First-principles data

According to r²SCAN, SrAl₄O₇ (strontium dialuminate) [C2/c] has a formation energy of -3.32 eV/atom.